DFT results

With DFT (r2SCAN), we obtain for RhBiAs (P21/c) a lightness (L*) of 79, an a* (CIELAB colour) of -1, a CIELAB yellow-blue coordinate b* of -1 and a chroma (C*$_{ab}$) of 1.

Calculations on cubic silicon diphosphide with DFT (r2SCAN) yield a lightness (L*) of 75, an a* (CIELAB colour) of 0.00, a CIELAB yellow-blue coordinate b* of -2 and a chroma (C*$_{ab}$) of 2.

Calculations on TiTaMo (Cmcm, no. 63) with DFT (r2SCAN) yield a lightness (L*) of 79, an a* (CIELAB colour) of 4, a CIELAB yellow-blue coordinate b* of 4 and a chroma (C*$_{ab}$) of 6.

With r2SCAN+rVV10, we obtain for ScGeTe$_3$ (P2$_1$/m, no. 11) a lightness (L*) of 67, an a* (CIELAB colour) of 2, a CIELAB yellow-blue coordinate b* of -1 and a chroma (C*$_{ab}$) of 3.

Calculations on Dy$_2$Al$_3$Si$_2$ (C2/m, no. 12) with DFT (r2SCAN) yield a lightness (L*) of 80, an a* (CIELAB colour) of 0.00, a CIELAB yellow-blue coordinate b* of -1 and a chroma (C*$_{ab}$) of 1.

Calculations on Sc2Zr2SbAs (I4mm) with DFT (r2SCAN) yield a lightness (L*) of 73, an a* (CIELAB colour) of 3, a CIELAB yellow-blue coordinate b* of 8 and a chroma (C*$_{ab}$) of 8.

Calculations on Sr$_2$AuIn (P4/mmm, no. 123) with DFT (r2SCAN) yield a lightness (L*) of 76, an a* (CIELAB colour) of 5, a CIELAB yellow-blue coordinate b* of 3 and a chroma (C*$_{ab}$) of 6.

Calculations on Sc$_3$Pt$_3$Zn$_2$ (P6$_3$/mcm, no. 193) with DFT (r2SCAN) yield a lightness (L*) of 79, an a* (CIELAB colour) of 2, a CIELAB yellow-blue coordinate b* of 11 and a chroma (C*$_{ab}$) of 11.

Calculations on Sc$_4$MgC$_2$S (P$\bar{6}$m2, no. 187) with DFT (r2SCAN) yield a lightness (L*) of 69, an a* (CIELAB colour) of -3, a CIELAB yellow-blue coordinate b* of 4 and a chroma (C*$_{ab}$) of 5.

Calculations on SrAu$_2$Ge (Cmcm, no. 63) with DFT (r2SCAN) yield a lightness (L*) of 76, an a* (CIELAB colour) of -2, a CIELAB yellow-blue coordinate b* of -6 and a chroma (C*$_{ab}$) of 6.

Calculations on Ru$_3$Sn$_7$ (Im$\bar{3}$m, no. 229) with DFT (r2SCAN) yield a lightness (L*) of 73, an a* (CIELAB colour) of -4, a CIELAB yellow-blue coordinate b* of -7 and a chroma (C*$_{ab}$) of 8.

Calculations on Sr2PtAg (P4/mmm) with DFT (r2SCAN) yield a lightness (L*) of 79, an a* (CIELAB colour) of -4, a CIELAB yellow-blue coordinate b* of 1 and a chroma (C*$_{ab}$) of 4.

With DFT (r2SCAN), we obtain for MgPdIr$_2$O$_6$ (Cmmm, no. 65) a lightness (L*) of 55, an a* (CIELAB colour) of -2, a CIELAB yellow-blue coordinate b* of -11 and a chroma (C*$_{ab}$) of 11.

Calculations on La2Pd4AuGa3 (P-4m2) with DFT (r2SCAN) yield a lightness (L*) of 77, an a* (CIELAB colour) of 3, a CIELAB yellow-blue coordinate b* of 3 and a chroma (C*$_{ab}$) of 4.

With DFT (r2SCAN), we obtain for Pd$_5$Bi (C2/m, no. 12) a lightness (L*) of 83, an a* (CIELAB colour) of 0.00, a CIELAB yellow-blue coordinate b* of 3 and a chroma (C*$_{ab}$) of 3.

Calculations on MgNbPd4 (C2/m) with DFT (r2SCAN) yield a lightness (L*) of 80, an a* (CIELAB colour) of 1, a CIELAB yellow-blue coordinate b* of -2 and a chroma (C*$_{ab}$) of 3.

With DFT (r2SCAN), we obtain for Rh$_3$Ir (P4/mmm, no. 123) a lightness (L*) of 92, an a* (CIELAB colour) of -1, a CIELAB yellow-blue coordinate b* of 3 and a chroma (C*$_{ab}$) of 3.

Calculations on ScCo$_2$RhC (P4/mmm, no. 123) with DFT (r2SCAN) yield a lightness (L*) of 76, an a* (CIELAB colour) of 0.00, a CIELAB yellow-blue coordinate b* of 0.00 and a chroma (C*$_{ab}$) of 0.00.

With DFT (r2SCAN), we obtain for Hf$_2$ZrZnN (Cmcm, no. 63) a lightness (L*) of 76, an a* (CIELAB colour) of -1, a CIELAB yellow-blue coordinate b* of 6 and a chroma (C*$_{ab}$) of 6.

With DFT (r2SCAN), we obtain for SrFeAl$_3$ (Pm$\bar{3}$m, no. 221) a lightness (L*) of 74, an a* (CIELAB colour) of -3, a CIELAB yellow-blue coordinate b* of 0.00 and a chroma (C*$_{ab}$) of 3.

Calculations on Ir$_2$SnSi$_2$ (I4/mmm, no. 139) with DFT (r2SCAN) yield a lightness (L*) of 77, an a* (CIELAB colour) of 2, a CIELAB yellow-blue coordinate b* of 6 and a chroma (C*$_{ab}$) of 7.

Calculations on Mg$_8$In$_5$Ga (I$\bar{4}$, no. 82) with DFT (r2SCAN) yield a lightness (L*) of 93, an a* (CIELAB colour) of 0.00, a CIELAB yellow-blue coordinate b* of 0.00 and a chroma (C*$_{ab}$) of 0.00.

With DFT (r2SCAN), we obtain for In$_2$Sn$_4$Bi (Cmmm, no. 65) a lightness (L*) of 93, an a* (CIELAB colour) of 1, a CIELAB yellow-blue coordinate b* of -1 and a chroma (C*$_{ab}$) of 1.

With DFT (r2SCAN), we obtain for CrCo$_2$ZnN (P4/mmm, no. 123) a lightness (L*) of 75, an a* (CIELAB colour) of 3, a CIELAB yellow-blue coordinate b* of 7 and a chroma (C*$_{ab}$) of 7.